Computed values

Formula; System; Theory; Remark; Ground-state IAO charge of O [e]
amorphous Al2O3 on amorphous In3GaZn2O8; "O atom (bonded to 2 Ga at 1.81 to 1.86 Å and 1 Zn at 1.96 Å; 4.5 Å from the defect's centre; 2.3 Å into the amorphous In3GaZn2O8 from the interface) at an O vacancy with added NH (charge 0; 1.1 Å into the amorphous In3GaZn2O8 from the interface) in a stack"; HSE06; one small model of the interface; -0.90
a-HfO2/a-InGaZnO4 stack; "O atom (bonded to 1 Ga at 1.79 Å, 1 Zn at 1.95 Å and 1 In at 2.23 Å; 2.7 Å from the defect's centre; 5.0 Å into the amorphous InGaZnO4 from the interface) at an O vacancy (charge +2; 6.3 Å into the amorphous InGaZnO4 from the interface) in a stack"; HSE06; "one small model of the interface; includes a wider rearrangement of the stack; atoms move off their sites"; -0.92
ZrO2/SiO2/Si(001); "O atom (bonded to 2 Si at 1.59 to 1.67 Å with an angle of 139°; 3.5 Å from the defect's centre; 0.8 Å into the amorphous SiO2 from the Si/SiO2 interface at the channel's lower face) at a Si dangling bond (backed by three Si) (charge -1; 0.4 Å into the Si from the Si/SiO2 interface at the channel's lower face) in a stack"; HSE06; one small model of the interface; -0.91
SiO2 on the polar planes of GaN; "O atom (bonded to 2 Si at 1.57 to 1.68 Å with an angle of 132°; 2.9 Å from the defect's centre; 3.2 Å into the amorphous SiO2 from the interface at the Ga face (0001) of GaN) at an O vacancy (charge +2; 0.7 Å into the amorphous SiO2 from the interface at the Ga face (0001) of GaN) in a stack"; HSE06; one small model of the interface; -0.88
(111)Si/SiO2 structure; "O atom (bonded to 2 Si at 1.63 to 1.64 Å with an angle of 150°; 0.0 Å from the defect's centre; 4.2 Å into the amorphous SiO2 from the interface) at an O dangling bond (backed by one Si) (charge 0; spin moment 1 μB; 4.2 Å into the amorphous SiO2 from the interface) in a stack"; HSE06; "one small model of the interface; atoms move off their sites; the defect has rebonded away from its first site"; -0.92
Al2O3 on 4H-SiC(0001); "O atom (bonded to 3 Al at 1.78 to 1.85 Å; 3.2 Å from the defect's centre; 2.7 Å into the amorphous Al2O3 from the interface at the Si face (0001) of 4H-SiC) at an O vacancy (charge +2; 2.9 Å into the amorphous Al2O3 from the interface at the Si face (0001) of 4H-SiC) in a stack"; HSE06; "one small model of the interface; includes a wider rearrangement of the stack; atoms move off their sites"; -0.90
a-HfO2/1L-WS2 heterostructure; "O atom (bonded to 3 Hf at 2.04 to 2.23 Å; 4.4 Å from the defect's centre; 6.6 Å into the amorphous HfO2 from the interface) at an O vacancy (charge +2; 5.2 Å into the amorphous HfO2 from the interface) in a stack"; HSE06 on HSE06+D3(BJ) geometries; "one small model of the interface; includes a wider rearrangement of the stack"; -0.79
(001)Si/HfO2 structure; "O atom (bonded to 3 Hf at 2.03 to 2.14 Å; 2.8 Å from the defect's centre; 7.2 Å into the amorphous HfO2 from the interface) at an O vacancy (charge 0; 6.6 Å into the amorphous HfO2 from the interface) in a stack"; HSE06; one small model of the interface; -0.74
amorphous HfO2 on amorphous Al2O3; "O atom (bonded to 3 Al at 1.77 to 1.83 Å; 2.3 Å from the defect's centre; 3.7 Å into the amorphous Al2O3 from the interface) at an O vacancy (charge 0; 3.1 Å into the amorphous Al2O3 from the interface) in a stack"; HSE06; one small model of the interface; -0.91
a-ZrO2/a-Al2O3 stack; "O atom (bonded to 3 Zr at 2.00 to 2.58 Å; 2.4 Å from the defect's centre; 5.4 Å into the amorphous ZrO2 from the other interface) at interstitial H (charge -1; 5.2 Å into the amorphous ZrO2 from the interface) in a stack"; HSE06; "one small model of the interface; includes a wider rearrangement of the stack"; -0.80